First-principles data

Crystal	Space group	Case	Theory	Remark	Result
Cr$_{0.75}$Mn$_{0.25}$As	No. 194	randomly mixed alloy	r²SCAN	-	average magnitude of the local Cr spin moment (atomic spheres) 3.10 Bohr magnetons; average magnitude of the local Mn spin moment (atomic spheres) 3.78 Bohr magnetons; average magnitude of the local As spin moment (atomic spheres) 0.21 Bohr magnetons
Sr2ScGaO5	Ima2	Sc vacancy	r2SCAN with HSE06 band edges	-	luminescence band width at room temperature for capture of an electron by the defect with charge -2 0.70 eV
lanthanum zirconate	No. 12	hafnium-on-lanthanum substitution (HfLa)	r2SCAN with HSE06 band edges	-	full width at half maximum of the emission band at room temperature for hole capture at charge 0 0.68 eV
NiRh2Se4	C2/m	(001) surface, ending in half a plane of Se over half a plane of Ni, half a plane of Se and Rh	r²SCAN	-	specific surface energy 0.67 J/m^2
Sn2O(CN2)	Pccn	Sn vacancy	r2SCAN with HSE06 band edges	-	(0/−) acceptor level above the valence band 0.01 eV; (0/−) acceptor level below the conduction band 1.98 eV; (−/2−) double acceptor level above the valence band 0.05 eV; (−/2−) double acceptor level below the conduction band 1.95 eV
rhodium(III) oxide(010) slab	No. 60	O-terminated, with 2 O beneath, from the bulk band edges	r²SCAN	-	ionisation energy 6.12 eV
arsenic pentafluoride	No. 87	fluorine vacancy (VF), Wyck. 8h, x/a = 0.07, y/b = 0.26, z/c = 0	r2SCAN+rVV10 with HSE06 band edges	By its imaginary polar vibration the perfect crystal would distort at 0 K, and these numbers are for the undistorted form	zero-phonon line energy E$_{ZPL}$ for capture of a hole by the defect with charge 0 4.26 eV; structural relaxation energy after a defect of charge 0 captures a hole 2.99 eV; mean phonon energy E$_{ph}$ for capture of a hole by the 0 charge state 42 meV; lower bound on the HR factor for hole capture at charge 0 71.1; classical nonradiative hole-trapping barrier (defect charge 0 before capture) 0.13 eV; free-to-bound emission peak (radiative hole capture, initial q = 0) 1.27 eV
CuGaSeS(011) slab	No. 24	S-terminated, with Ga beneath, from the bulk band edges	HSE06	-	EA 4.20 eV
monoclinic HfO2	P21/c	La on Hf's site next to Lu on Hf's site	PBE0	the host may rearrange around La_Hf–Lu_Hf(0)	E$_{b}$ ((La$_{\mathrm{Hf}}$–Lu$_{\mathrm{Hf}}$)$^{×}$ from La$_{\mathrm{Hf}}^{×}$ + Lu$_{\mathrm{Hf}}^{×}$, positive = bound) 0.96 eV
Mo0.5Nb0.5Se2	P63/mmc	random alloy	r2SCAN+rVV10	-	mixing enthalpy ΔH$_{mix}$ 12.5 meV atom⁻¹; alloy interaction parameter 0.150 eV per shared site; net spin magnetic moment per atom 0.06 Bohr magnetons per atom; mass per unit volume 6.51 g/cc; volume expansion relative to Vegard's rule -0.7 %
ZnIn$_{2}$Te$_{3}$Se	No. 1	iron-on-zinc substitution (FeZn)	r2SCAN+rVV10 with HSE06 band edges	further charges may be stable	no-phonon line energy for electron trapping by the defect in charge state +1 1.35 eV; Franck-Condon shift d$_{FC}$ for capture of an electron by a center of charge +1 0.14 eV; average phonon energy ⟨ħω⟩ for electron trapping at a defect of charge +1 19 meV; Huang–Rhys factor S (lower bound, electron capture, q = +1) 7.2; configuration-coordinate crossing-point barrier for electron capture by the +1 charge state 2.70 eV; peak emission energy E$_{em}$ for electron capture at charge +1 (if radiative) 1.21 eV
BiB$_{2}$O$_{4}$F(0001) slab	No. 145	F-terminated, with O beneath, from the bulk band edges	r²SCAN	-	EA 2.16 eV